Calculations on La4SiGe3 (Cm) with r2SCAN meta-GGA yield an avg. NN distance at the La site (15 neighbors) of 3.617 Å.